Task: estimate the r2SCAN with spin–orbit coupling result for holes in Zn3GaB6PO12 (space group R3m).
Answer: Seebeck coefficient at 900 K (doping 1e+18 per cm³) 826 μV/K, Seebeck coefficient at 900 K (doping 1e+19 per cm³) 628 μV/K, Seebeck coefficient at 900 K (doping 1e+20 per cm³) 429 μV/K and Seebeck coefficient at 900 K (doping 1e+21 per cm³) 227 μV/K

Task: estimate the r2SCAN with spin–orbit coupling result for n-type carriers in Au3SbS3 (space group R3c).
Answer: Seebeck coefficient at 900 K (doping 1e+18 per cm³) -676 μV/K, Seebeck coefficient at 900 K (doping 1e+19 per cm³) -478 μV/K, Seebeck coefficient at 900 K (doping 1e+20 per cm³) -283 μV/K and Seebeck coefficient at 900 K (doping 1e+21 per cm³) -107 μV/K

Q: What does r2SCAN with spin–orbit coupling give for holes in the valence band of alpha-Al4SiC4?
A: The Seebeck coefficient at 900 K (doping 1e+18 per cm³) is 764 μV/K, the Seebeck coefficient at 900 K (doping 1e+19 per cm³) is 572 μV/K, the Seebeck coefficient at 900 K (doping 1e+20 per cm³) is 373 μV/K and the Seebeck coefficient at 900 K (doping 1e+21 per cm³) is 172 μV/K.

Task: estimate the HSE06 with spin–orbit coupling result for n-type carriers in scandium iridium silicide (ScIrSi) (space group Pnma).
Answer: Seebeck coefficient at 900 K (doping 1e+18 per cm³) 2 μV/K, Seebeck coefficient at 900 K (doping 1e+19 per cm³) 1 μV/K, Seebeck coefficient at 900 K (doping 1e+20 per cm³) -6 μV/K and Seebeck coefficient at 900 K (doping 1e+21 per cm³) -63 μV/K

Q: What does HSE06 with spin–orbit coupling give for n-type carriers in cesium triborate (CsB3O5) (space group P212121)?
A: The Seebeck coefficient at 900 K (doping 1e+18 per cm³) is -558 μV/K, the Seebeck coefficient at 900 K (doping 1e+19 per cm³) is -362 μV/K and the Seebeck coefficient at 900 K (doping 1e+20 per cm³) is -176 μV/K.

Q: What does HSE06 with spin–orbit coupling give for electrons in La2Si2O7 (space group P21/c)?
A: The Seebeck coefficient at 900 K (doping 1e+18 per cm³) is -574 μV/K, the Seebeck coefficient at 900 K (doping 1e+19 per cm³) is -377 μV/K, the Seebeck coefficient at 900 K (doping 1e+20 per cm³) is -192 μV/K and the Seebeck coefficient at 900 K (doping 1e+21 per cm³) is -87 μV/K.

Q: What does HSE06 with spin–orbit coupling give for electrons in LaInSe2 (space group Amm2)?
A: The Seebeck coefficient at 900 K (doping 1e+18 per cm³) is 25 μV/K, the Seebeck coefficient at 900 K (doping 1e+19 per cm³) is -114 μV/K, the Seebeck coefficient at 900 K (doping 1e+20 per cm³) is -235 μV/K and the Seebeck coefficient at 900 K (doping 1e+21 per cm³) is -91 μV/K.

Task: estimate the HSE06 with spin–orbit coupling result for n-type carriers in GeAsP (space group P21).
Answer: Seebeck coefficient at 900 K (doping 1e+18 per cm³) -596 μV/K, Seebeck coefficient at 900 K (doping 1e+19 per cm³) -398 μV/K, Seebeck coefficient at 900 K (doping 1e+20 per cm³) -212 μV/K and Seebeck coefficient at 900 K (doping 1e+21 per cm³) -87 μV/K